Calculated properties

Formula; Space group; Case; Theory; Remark; Substitution energy [eV]
Co3 Ir2; I4/mmm; palladium dopant on an iridium site (Pd_Ir), 1 in 10; HSE06; doubtful: it includes the strain energy of another functional's geometry; -0.52
As2 Ca2 Sr1; P-3m1; magnesium dopant on a calcium site (Mg_Ca), 1 in 12; HSE06; -; 0.72
Ga2 Sc3 Zn1; P-3m1; lead dopant on a gallium site (Pb_Ga) (site 2 of 3), 1 in 12; r2SCAN; -; 0.73
PdNiAu2Sn4; P2/m; Ge substituting for Sn (6-fold site), 1 in 16; HSE06; doubtful: it includes the strain energy of another functional's geometry; 0.47
As2 Pt1 Si3; P1; palladium dopant on a platinum site (Pd_Pt) (site 2 of 2), 1 in 6; r2SCAN; -; 0.97
wolframite indium orthotantalate; -; niobium dopant on an indium site (Nb_In), 1 in 4; PET-OMat-S (machine-learned potential); -; -0.60
C2A (Ca2Al2O5); Ima2; cadmium dopant on an aluminum site (Cd_Al) (4-fold site), 1 in 8; r2SCAN; -; 7.49
bromellite (beryllium monoxide); -; antimony dopant on a beryllium site (Sb_Be), 1 in 24; PBEsol; -; 10.93
rock salt indium monophosphide; -; gold dopant on an indium site (Au_In), 1 in 27; PBEsol; -; 0.52
MgZn2Al2; I4/mmm; Ag substituting for Zn, 1 in 10; AM05; doubtful: it includes the strain energy of another functional's geometry; -0.02
Cd3 Mg1 Te4; Amm2; arsenic dopant on a tellurium site (As_Te) (next to 2 Cd and 2 Mg), 1 in 16; MACE-MPA-0 (machine-learned potential); -; 0.89
Cr1 Ir6 V1; P-6m2; iron dopant on an iridium site (Fe_Ir) (site 2 of 2), 1 in 18; PET-OMat-S (machine-learned potential); -; 0.39
Ge3 Sr5; I4/mcm; indium dopant on a germanium site (In_Ge) (8-fold site), 1 in 12; HSE06; doubtful: it includes the strain energy of another functional's geometry; 0.60
LaRh2PtB; P2/m; Y substituting for La, 1 in 6; HSE06; doubtful: it includes the strain energy of another functional's geometry; -0.55
2H β-gallium monoselenide; -; nickel dopant on a gallium site (Ni_Ga), 1 in 16; HSE06+D3(BJ); doubtful: it includes the strain energy of another functional's geometry; 1.98
L12 Fe3Pt; -; arsenic dopant on an iron site (As_Fe), 1 in 24; HSE06; doubtful: the cells may differ in a second way, such as a distortion that only some of them made, so their differences needn't come from the stated change; -1.44